{"formula": "HgGa₄As₄Te", "sg": "#1", "xc": "HSE06", "calculated smallest direct band-gap energy Eg,dir [eV]": 0.88}
{"formula": "Ag3Sn2Ge3P6", "sg": "I-43m", "xc": "r2SCAN with the gap of HSE06, with independent particles", "k (film, λ = 365 nm)": 2.65, "film refractive index at 365 nm": 3.81}